Relaxed structures from a DFT study of As on Ga's site next to a vacancy of Ga in GaAs (F-43m)

They can include metastable forms and reference structures, such as a clean host or a free molecule. Learned potentials proposed many of the starting structures, and made any amorphous part.

A periodic cell (As109Ga106, charge -2, net moment 1 μB), relaxed in HSE06:
215
Lattice="0 0 -17.0037 17.0042 0 0 0 -17.0043 0" pbc="T T T"
As 7.092 -15.586 -15.593
As 12.737 -15.595 -15.63
As 9.922 -12.758 -15.594
As 15.576 -12.765 -15.606
As 4.265 -12.739 -15.582
As 1.413 -9.918 -15.591
As 7.09 -9.915 -15.587
As 12.752 -9.923 -15.593
As 4.245 -7.084 -15.591
As 9.918 -7.087 -15.587
As 15.583 -7.079 -15.596
As 7.081 -4.251 -15.589
As 1.404 -4.248 -15.6
As 12.753 -4.243 -15.598
As 15.504 -1.455 -15.608
As 4.248 -1.412 -15.594
As 9.921 -1.412 -15.596
As 1.479 -15.506 -15.525
Ga 14.142 -16.971 -14.186
Ga 5.677 -14.172 -14.173
Ga 11.347 -14.186 -14.191
Ga 2.833 -11.33 -14.171
Ga 8.511 -11.341 -14.176
Ga 14.169 -11.346 -14.18
Ga 5.668 -8.499 -14.173
Ga 11.339 -8.504 -14.173
Ga 16.996 -8.5 -14.177
Ga 2.826 -5.663 -14.178
Ga 8.503 -5.666 -14.171
Ga 14.162 -5.66 -14.184
Ga 5.667 -2.834 -14.173
Ga 11.33 -2.834 -14.184
Ga 16.998 -2.819 -14.19
Ga 2.853 -0.004 -14.151
Ga 8.509 -0.006 -14.177
Ga 16.984 -14.133 -14.148
As 9.922 -15.589 -12.757
As 15.584 -15.587 -12.754
As 7.09 -12.754 -12.752
As 12.75 -12.759 -12.759
As 4.252 -9.916 -12.752
As 9.922 -9.921 -12.752
As 15.585 -9.923 -12.758
As 1.413 -7.084 -12.759
As 7.085 -7.084 -12.753
As 12.754 -7.082 -12.755
As 4.247 -4.251 -12.757
As 9.92 -4.249 -12.752
As 15.582 -4.241 -12.764
As 1.41 -1.412 -12.756
As 7.085 -1.416 -12.754
As 12.753 -1.417 -12.761
As 4.264 -15.582 -12.74
As 1.421 -12.739 -12.739
Ga 2.831 -14.172 -11.327
Ga 8.51 -14.174 -11.334
Ga 14.164 -14.172 -11.329
Ga 5.67 -11.338 -11.334
Ga 11.34 -11.342 -11.334
Ga 16.999 -11.331 -11.323
Ga 2.831 -8.499 -11.336
Ga 8.505 -8.502 -11.335
Ga 14.168 -8.505 -11.338
Ga 5.669 -5.665 -11.335
Ga 11.34 -5.663 -11.333
Ga 17 -5.664 -11.342
Ga 2.831 -2.834 -11.337
Ga 8.507 -2.83 -11.332
Ga 14.169 -2.826 -11.334
Ga 5.681 -0.001 -11.324
Ga 11.341 0.001 -11.332
Ga 16.996 0.001 -11.327
As 1.411 -15.586 -9.912
As 7.098 -15.589 -9.906
As 12.755 -15.591 -9.91
As 4.252 -12.754 -9.914
As 9.924 -12.757 -9.914
As 15.586 -12.757 -9.913
As 1.417 -9.915 -9.914
As 7.087 -9.92 -9.917
As 12.756 -9.922 -9.916
As 4.251 -7.084 -9.919
As 9.921 -7.084 -9.917
As 15.585 -7.086 -9.921
As 1.415 -4.251 -9.923
As 7.087 -4.249 -9.917
As 12.753 -4.245 -9.914
As 4.25 -1.416 -9.919
As 9.924 -1.417 -9.913
As 15.583 -1.415 -9.911
Ga 8.526 -16.998 -8.478
Ga 5.67 -14.174 -8.494
Ga 11.339 -14.174 -8.482
Ga 16.981 -14.191 -8.477
Ga 2.828 -11.341 -8.494
Ga 8.506 -11.339 -8.498
Ga 14.164 -11.348 -8.489
Ga 5.669 -8.502 -8.499
Ga 11.34 -8.502 -8.496
Ga 17 -8.505 -8.494
Ga 2.833 -5.666 -8.501
Ga 8.51 -5.661 -8.494
Ga 14.175 -5.663 -8.495
Ga -0.001 -2.839 -8.493
Ga 5.672 -2.83 -8.497
Ga 11.355 -2.813 -8.477
Ga 2.827 -0.006 -8.495
Ga 14.17 0.001 -8.468
As 4.246 -15.589 -7.082
As 9.951 -15.602 -7.053
As 1.41 -12.758 -7.082
As 7.09 -12.757 -7.08
As 12.765 -12.767 -7.07
As 4.252 -9.921 -7.082
As 9.922 -9.921 -7.082
As 15.588 -9.93 -7.076
As 1.417 -7.087 -7.086
As 7.087 -7.084 -7.083
As 12.753 -7.082 -7.081
As 4.252 -4.249 -7.084
As 9.925 -4.246 -7.079
As 15.578 -4.245 -7.08
As 1.408 -1.412 -7.083
As 7.091 -1.417 -7.08
As 12.76 -1.413 -7.051
As 15.581 -15.592 -7.05
Ga 2.813 -14.186 -5.657
Ga 8.522 -14.174 -5.665
Ga 11.338 -11.352 -5.666
Ga 5.67 -11.342 -5.664
Ga 2.831 -8.504 -5.665
Ga 8.508 -8.502 -5.664
Ga 14.169 -8.507 -5.663
Ga 5.671 -5.663 -5.665
Ga 17.002 -5.662 -5.675
Ga 2.82 -2.834 -5.674
Ga 5.672 0.001 -5.664
Ga 11.436 -16.934 -5.568
Ga 14.087 -14.248 -5.593
Ga 16.987 -11.367 -5.643
Ga 11.355 -5.646 -5.649
Ga 8.527 -2.813 -5.649
Ga 14.249 -2.768 -5.606
Ga 16.925 -0.098 -5.611
As 1.374 -15.595 -4.267
As 4.245 -12.759 -4.254
As 1.411 -9.923 -4.252
As 9.924 -7.082 -4.251
As 15.582 -7.081 -4.254
As 1.406 -4.243 -4.251
As 7.09 -4.245 -4.251
As 12.754 -4.214 -4.25
As 4.243 -1.416 -4.252
As 7.094 -15.591 -4.249
As 9.934 -12.767 -4.24
As 15.58 -12.799 -4.238
As 7.088 -9.922 -4.249
As 12.757 -9.931 -4.248
As 4.249 -7.082 -4.25
As 9.953 -1.413 -4.244
As 12.943 -15.743 -4.062
As 15.404 -1.246 -4.112
Ga 16.873 -2.788 -2.974
Ga 2.818 -16.971 -2.862
Ga 11.411 -14.248 -2.917
Ga 16.945 -14.254 -2.762
Ga 5.675 -14.172 -2.841
Ga 14.172 -11.371 -2.832
Ga 2.824 -11.346 -2.835
Ga 8.515 -11.348 -2.841
Ga 5.666 -8.505 -2.836
Ga 11.341 -8.507 -2.835
Ga 16.995 -8.502 -2.838
Ga 2.82 -5.66 -2.843
Ga 8.509 -5.663 -2.829
Ga 14.158 -5.646 -2.846
Ga 5.67 -2.826 -2.835
Ga 11.399 -2.768 -2.755
Ga 8.537 0.001 -2.835
As 15.407 -15.799 -1.598
As 12.892 -1.246 -1.6
As 1.396 -1.454 -1.5
As 4.25 -15.587 -1.42
As 9.954 -15.592 -1.423
As 1.398 -12.765 -1.429
As 7.091 -12.757 -1.418
As 12.766 -12.799 -1.424
As 4.246 -9.923 -1.42
As 9.928 -9.93 -1.416
As 15.582 -9.925 -1.422
As 1.408 -7.079 -1.421
As 7.083 -7.086 -1.419
As 12.751 -7.081 -1.422
As 4.24 -4.241 -1.422
As 9.925 -4.245 -1.426
As 15.569 -4.223 -1.435
As 7.093 -1.415 -1.422
Ga 14.242 -14.254 -0.059
Ga 14.03 -2.788 -0.131
Ga 11.393 -0.098 -0.079
As 16.973 -16.954 -0.032
Ga 8.527 -14.191 -0.024
Ga 2.856 -14.133 -0.02
Ga 11.362 -11.367 -0.017
Ga 5.681 -11.331 -0.005
Ga 17.002 -11.343 -0.003
Ga 2.827 -8.5 -0.008
Ga 8.51 -8.505 -0.005
Ga 14.166 -8.502 -0.009
Ga 5.662 -5.664 -0.005
Ga 11.329 -5.662 -0.002
Ga 16.975 -5.648 -0.03
Ga 2.814 -2.819 -0.006
Ga 8.511 -2.839 -0.001
Ga 5.677 0.001 -0.008

A periodic cell (As109Ga106, net moment 1 μB), relaxed in HSE06:
215
Lattice="0 0 -17.0037 17.0042 0 0 0 -17.0043 0" pbc="T T T"
Ga 14.139 -14.139 -16.952
Ga 11.329 -11.328 -17.002
Ga 14.187 -8.481 -16.997
Ga 0.103 -5.59 -16.913
As 1.621 -4.077 -15.725
As 1.402 -15.606 -15.597
As 7.067 -15.613 -15.598
As 12.729 -15.585 -15.584
As 4.232 -12.771 -15.591
As 9.906 -12.754 -15.591
As 15.582 -12.726 -15.585
As 1.42 -9.904 -15.589
As 7.07 -9.914 -15.592
As 12.754 -9.908 -15.59
As 9.92 -7.077 -15.593
As 15.615 -7.063 -15.592
As 4.24 -7.046 -15.592
As 7.068 -4.264 -15.605
As 12.777 -4.236 -15.587
As 4.222 -1.5 -15.643
As 9.913 -1.423 -15.591
As 15.617 -1.425 -15.577
Ga 14.166 -16.966 -14.169
Ga 5.659 -14.19 -14.184
Ga 11.315 -14.161 -14.16
Ga 16.953 -14.161 -14.162
Ga 2.828 -11.33 -14.18
Ga 8.486 -11.332 -14.177
Ga 14.155 -11.319 -14.157
Ga -0.001 -8.491 -14.164
Ga 5.648 -8.477 -14.192
Ga 11.328 -8.497 -14.173
Ga 8.489 -5.664 -14.184
Ga 14.182 -5.677 -14.172
Ga 2.755 -5.618 -14.225
Ga 0.126 -2.959 -14.208
Ga 5.647 -2.861 -14.186
Ga 11.337 -2.836 -14.178
Ga 2.839 -0.119 -14.193
Ga 8.491 -0.011 -14.175
As 4.223 -15.611 -12.79
As 9.908 -15.593 -12.754
As 1.417 -12.767 -12.771
As 7.072 -12.763 -12.764
As 4.247 -9.914 -12.764
As 9.911 -9.921 -12.758
As 1.42 -7.081 -12.757
As 7.08 -7.084 -12.76
As 12.751 -7.084 -12.756
As 4.237 -4.275 -12.763
As 9.918 -4.252 -12.762
As 15.586 -4.238 -12.77
As 7.072 -1.427 -12.764
As 12.768 -1.42 -12.769
As 15.583 -15.588 -12.733
As 12.745 -12.752 -12.75
As 15.586 -9.916 -12.75
As 1.399 -1.445 -12.74
Ga 5.654 -0.014 -11.35
Ga 2.826 -14.187 -11.345
Ga 8.491 -14.173 -11.338
Ga 14.159 -14.163 -11.323
Ga 5.659 -11.337 -11.347
Ga 11.327 -11.332 -11.334
Ga 17 -11.341 -11.34
Ga 2.829 -8.499 -11.341
Ga 8.495 -8.5 -11.342
Ga 14.169 -8.497 -11.332
Ga 0.002 -5.668 -11.347
Ga 5.661 -5.668 -11.342
Ga 11.335 -5.667 -11.339
Ga 2.851 -2.85 -11.336
Ga 8.499 -2.839 -11.341
Ga 14.179 -2.836 -11.338
Ga 0.006 -0.013 -11.325
Ga 11.34 -0.001 -11.345
As 1.415 -15.591 -9.915
As 7.073 -15.594 -9.929
As 12.75 -15.592 -9.916
As 4.245 -12.761 -9.93
As 9.913 -12.756 -9.921
As 15.587 -12.754 -9.914
As 1.416 -9.925 -9.921
As 7.081 -9.924 -9.927
As 12.751 -9.918 -9.918
As 4.25 -7.089 -9.92
As 9.918 -7.087 -9.923
As 15.588 -7.08 -9.918
As 1.417 -4.255 -9.92
As 7.084 -4.255 -9.921
As 12.757 -4.25 -9.922
As 4.25 -1.422 -9.915
As 9.923 -1.419 -9.925
As 15.587 -1.421 -9.913
Ga 0.002 -14.17 -8.497
Ga 5.662 -14.175 -8.504
Ga 11.331 -14.172 -8.501
Ga 2.831 -11.34 -8.5
Ga 8.497 -11.336 -8.504
Ga 14.17 -11.332 -8.498
Ga 0.005 -8.498 -8.497
Ga 5.667 -8.505 -8.505
Ga 11.335 -8.499 -8.501
Ga 2.837 -5.669 -8.499
Ga 8.503 -5.67 -8.503
Ga 14.174 -5.665 -8.496
Ga 0.008 -2.838 -8.498
Ga 5.67 -2.84 -8.497
Ga 11.342 -2.836 -8.5
Ga 2.835 -0.007 -8.497
Ga 8.497 -0.007 -8.505
Ga 14.17 -0.004 -8.498
As 4.251 -15.593 -7.082
As 9.92 -15.591 -7.084
As 15.588 -15.59 -7.084
As 1.419 -12.759 -7.074
As 7.082 -12.756 -7.089
As 12.752 -12.754 -7.084
As 4.248 -9.918 -7.083
As 9.918 -9.92 -7.087
As 15.59 -9.92 -7.078
As 1.417 -7.076 -7.074
As 7.086 -7.09 -7.09
As 12.755 -7.084 -7.082
As 4.251 -4.252 -7.08
As 9.924 -4.252 -7.086
As 15.596 -4.251 -7.077
As 1.421 -1.422 -7.08
As 7.079 -1.416 -7.079
As 12.764 -1.422 -7.075
Ga 2.841 -14.179 -5.659
Ga 8.498 -14.174 -5.669
Ga 14.174 -14.171 -5.671
Ga 0.009 -11.333 -5.656
Ga 5.668 -11.334 -5.669
Ga 11.336 -11.334 -5.667
Ga 2.841 -8.486 -5.656
Ga 8.503 -8.502 -5.668
Ga 14.178 -8.495 -5.661
Ga 5.673 -5.674 -5.664
Ga 11.339 -5.668 -5.663
Ga 8.5 -2.84 -5.67
Ga 14.187 -2.84 -5.651
Ga 0.001 -0.004 -5.669
Ga 11.341 -0.008 -5.664
Ga 0.017 -5.647 -5.64
Ga 2.84 -2.834 -5.649
Ga 5.649 -0.013 -5.649
As 7.084 -15.592 -4.254
As 4.252 -12.753 -4.25
As 9.918 -12.753 -4.252
As 7.083 -9.917 -4.25
As 7.087 -4.252 -4.258
As 9.919 -1.419 -4.254
As 1.431 -15.617 -4.243
As 12.764 -15.584 -4.241
As 15.585 -12.76 -4.239
As 1.419 -9.905 -4.243
As 12.756 -9.916 -4.249
As 4.247 -7.064 -4.234
As 9.92 -7.085 -4.248
As 15.597 -7.079 -4.244
As 12.763 -4.254 -4.242
As 1.439 -4.238 -4.211
As 4.248 -1.431 -4.22
As 15.628 -1.434 -4.229
Ga 0.051 -14.162 -2.855
Ga 14.162 -0.052 -2.855
Ga 5.669 -14.176 -2.84
Ga 11.331 -14.172 -2.833
Ga 2.848 -11.319 -2.84
Ga 8.5 -11.333 -2.834
Ga 14.18 -11.321 -2.829
Ga 0.027 -8.466 -2.813
Ga 5.671 -8.487 -2.835
Ga 11.34 -8.496 -2.83
Ga 8.489 -5.673 -2.835
Ga 14.194 -5.658 -2.821
Ga 2.916 -5.588 -2.757
Ga 5.619 -2.925 -2.797
Ga 0.074 -2.788 -2.756
Ga 11.325 -2.847 -2.84
Ga 2.778 -0.067 -2.781
Ga 8.492 -0.013 -2.834
As 4.252 -15.616 -1.442
As 9.912 -15.59 -1.423
As 15.562 -15.564 -1.416
As 7.08 -12.756 -1.419
As 1.419 -12.737 -1.419
As 12.755 -12.75 -1.423
As 4.25 -9.907 -1.415
As 9.911 -9.908 -1.416
As 15.596 -9.901 -1.417
As 7.05 -7.051 -1.408
As 12.763 -7.077 -1.415
As 1.435 -7.039 -1.406
As 9.911 -4.252 -1.416
As 15.64 -4.261 -1.405
As 7.074 -1.441 -1.446
As 12.74 -1.422 -1.417
As 4.088 -4.029 -1.28
As 1.617 -1.588 -1.174
Ga 2.854 -14.178 -0.06
Ga 5.564 -5.572 -0.072
Ga 14.186 -2.85 -0.054
As 0.024 -0.038 -0.065
Ga 8.488 -14.18 -0.006
Ga 0.006 -11.312 0
Ga 5.656 -11.338 -0.008
Ga 2.839 -8.469 0.001
Ga 8.478 -8.479 -0.008
Ga 11.343 -5.656 -0.004
Ga 8.481 -2.835 -0.002
Ga 5.647 -0.051 -0.02
Ga 11.318 -0.004 -0.003

A periodic cell (As109Ga106, charge +1, net moment 2 μB), relaxed in HSE06:
215
Lattice="0 0 -17.0037 17.0042 0 0 0 -17.0043 0" pbc="T T T"
Ga 14.135 -14.132 -16.951
Ga 11.332 -11.329 -17.002
Ga 2.843 -8.488 -17
Ga 8.493 -8.49 -17.001
Ga 0.056 -5.634 -16.993
Ga 8.491 -2.84 -17
Ga 5.636 -0.054 -16.992
As 1.565 -4.19 -15.694
As 4.19 -1.564 -15.695
As 1.409 -15.601 -15.595
As 7.069 -15.609 -15.59
As 12.729 -15.581 -15.585
As 4.236 -12.77 -15.588
As 9.91 -12.755 -15.589
As 15.584 -12.726 -15.585
As 1.422 -9.912 -15.587
As 7.081 -9.924 -15.588
As 12.758 -9.907 -15.589
As 4.266 -7.084 -15.585
As 9.926 -7.078 -15.588
As 15.612 -7.066 -15.591
As 7.086 -4.263 -15.585
As 12.773 -4.233 -15.588
As 9.914 -1.42 -15.587
As 15.604 -1.406 -15.595
Ga 14.159 -16.953 -14.16
Ga 5.668 -14.183 -14.178
Ga 11.319 -14.158 -14.157
Ga 16.956 -14.156 -14.16
Ga 2.834 -11.333 -14.175
Ga 8.497 -11.334 -14.17
Ga 14.161 -11.316 -14.157
Ga 0.008 -8.493 -14.17
Ga 5.671 -8.502 -14.171
Ga 11.337 -8.495 -14.17
Ga 8.505 -5.668 -14.171
Ga 14.185 -5.665 -14.178
Ga 2.838 -5.65 -14.199
Ga 0.13 -2.867 -14.224
Ga 5.652 -2.834 -14.2
Ga 11.336 -2.831 -14.175
Ga 2.871 -0.127 -14.224
Ga 8.495 -0.005 -14.17
As 4.231 -15.613 -12.799
As 9.913 -15.589 -12.751
As 1.421 -12.766 -12.768
As 7.079 -12.758 -12.757
As 4.252 -9.922 -12.755
As 9.919 -9.916 -12.755
As 15.592 -9.91 -12.751
As 1.425 -7.076 -12.763
As 7.09 -7.087 -12.752
As 12.761 -7.076 -12.757
As 4.264 -4.261 -12.758
As 9.925 -4.249 -12.755
As 15.616 -4.228 -12.799
As 7.078 -1.423 -12.763
As 12.769 -1.418 -12.768
As 15.586 -15.583 -12.733
As 12.75 -12.747 -12.75
As 1.428 -1.425 -12.744
Ga 0.015 -5.655 -11.352
Ga 5.658 -0.012 -11.352
Ga 11.34 -17.002 -11.34
Ga 2.83 -14.191 -11.349
Ga 8.495 -14.172 -11.333
Ga 14.16 -14.157 -11.322
Ga 0 -11.337 -11.34
Ga 5.666 -11.339 -11.336
Ga 11.332 -11.329 -11.332
Ga 2.84 -8.497 -11.34
Ga 8.503 -8.5 -11.335
Ga 14.175 -8.492 -11.333
Ga 5.673 -5.67 -11.335
Ga 11.342 -5.663 -11.336
Ga 2.856 -2.853 -11.335
Ga 8.5 -2.837 -11.34
Ga 14.194 -2.827 -11.349
Ga 0.008 -0.005 -11.327
As 1.421 -15.591 -9.917
As 7.074 -15.593 -9.926
As 12.751 -15.587 -9.916
As 4.248 -12.765 -9.927
As 9.916 -12.752 -9.92
As 15.59 -12.748 -9.916
As 1.42 -9.918 -9.923
As 7.084 -9.92 -9.92
As 12.755 -9.913 -9.92
As 4.254 -7.085 -9.917
As 9.922 -7.081 -9.92
As 15.596 -7.071 -9.926
As 7.087 -4.251 -9.917
As 1.423 -4.25 -9.918
As 12.767 -4.245 -9.927
As 4.253 -1.42 -9.918
As 9.921 -1.417 -9.923
As 15.594 -1.418 -9.917
Ga 0.003 -14.168 -8.502
Ga 5.663 -14.177 -8.5
Ga 11.332 -14.169 -8.501
Ga 2.833 -11.337 -8.502
Ga 8.499 -11.334 -8.501
Ga 14.171 -11.329 -8.501
Ga 0.008 -8.492 -8.501
Ga 5.669 -8.501 -8.499
Ga 11.337 -8.497 -8.501
Ga 2.84 -5.667 -8.497
Ga 8.504 -5.666 -8.499
Ga 14.18 -5.66 -8.5
Ga 0.01 -2.834 -8.497
Ga 5.67 -2.837 -8.497
Ga 11.34 -2.83 -8.501
Ga 2.837 -0.007 -8.497
Ga 8.494 -0.005 -8.5
Ga 14.171 0 -8.502
As 4.25 -15.595 -7.078
As 9.918 -15.588 -7.084
As 15.588 -15.586 -7.089
As 1.421 -12.759 -7.08
As 7.082 -12.754 -7.087
As 12.752 -12.749 -7.086
As 4.25 -9.913 -7.08
As 9.919 -9.916 -7.086
As 15.591 -9.915 -7.084
As 1.418 -7.071 -7.072
As 7.084 -7.081 -7.081
As 12.757 -7.079 -7.087
As 4.25 -4.247 -7.078
As 9.916 -4.247 -7.08
As 15.598 -4.247 -7.078
As 1.422 -1.419 -7.077
As 7.073 -1.415 -7.072
As 12.762 -1.418 -7.08
Ga 0 -17.001 -5.674
Ga 2.841 -14.177 -5.661
Ga 8.497 -14.172 -5.669
Ga 14.172 -14.169 -5.676
Ga 0.007 -11.335 -5.668
Ga 5.668 -11.334 -5.668
Ga 11.335 -11.332 -5.668
Ga 2.836 -8.484 -5.655
Ga 8.501 -8.499 -5.666
Ga 14.175 -8.494 -5.669
Ga 5.667 -5.664 -5.658
Ga 11.337 -5.665 -5.668
Ga 8.486 -2.833 -5.655
Ga 14.179 -2.838 -5.661
Ga 11.337 -0.005 -5.668
Ga 0.012 -5.645 -5.641
Ga 2.837 -2.834 -5.648
Ga 5.648 -0.009 -5.641
As 9.916 -12.751 -4.252
As 1.419 -9.914 -4.251
As 12.754 -9.913 -4.252
As 9.916 -1.416 -4.251
As 1.425 -15.61 -4.244
As 7.083 -15.591 -4.25
As 12.758 -15.578 -4.246
As 4.253 -12.755 -4.249
As 15.581 -12.755 -4.246
As 7.083 -9.916 -4.25
As 4.249 -7.06 -4.225
As 9.918 -7.08 -4.25
As 15.593 -7.08 -4.25
As 12.758 -4.25 -4.249
As 1.426 -4.224 -4.206
As 7.062 -4.246 -4.225
As 4.227 -1.423 -4.206
As 15.612 -1.423 -4.244
Ga 0.048 -14.15 -2.862
Ga 14.153 -0.045 -2.861
Ga 5.667 -14.177 -2.835
Ga 11.326 -14.17 -2.834
Ga 2.848 -11.322 -2.842
Ga 8.498 -11.334 -2.832
Ga 14.173 -11.323 -2.834
Ga 0.009 -8.492 -2.834
Ga 5.67 -8.491 -2.83
Ga 11.336 -8.496 -2.832
Ga 8.494 -5.667 -2.83
Ga 14.179 -5.664 -2.836
Ga 2.864 -5.61 -2.767
Ga 5.612 -2.862 -2.766
Ga 0.047 -2.765 -2.77
Ga 11.325 -2.845 -2.842
Ga 2.768 -0.044 -2.77
Ga 8.494 -0.007 -2.834
As 4.255 -15.617 -1.429
As 9.912 -15.588 -1.42
As 15.551 -15.548 -1.429
As 7.08 -12.757 -1.418
As 1.419 -12.735 -1.42
As 12.752 -12.749 -1.426
As 4.253 -9.913 -1.415
As 9.915 -9.912 -1.417
As 15.591 -9.909 -1.42
As 1.426 -7.079 -1.419
As 7.071 -7.069 -1.411
As 12.76 -7.077 -1.418
As 15.62 -4.252 -1.429
As 9.916 -4.25 -1.415
As 7.081 -1.424 -1.418
As 12.738 -1.417 -1.42
As 4.132 -4.13 -1.262
As 1.557 -1.554 -1.173
Ga 2.855 -14.17 -0.059
Ga 14.173 -2.852 -0.059
As 0.007 -0.004 -0.066
Ga 8.488 -14.18 -0.003
Ga 0.005 -11.315 -0.002
Ga 5.661 -11.341 -0.003
Ga 14.183 -8.486 -0.003
Ga 11.344 -5.659 -0.003
Ga 5.625 -5.622 -0.022
Ga 11.317 -0.002 -0.002
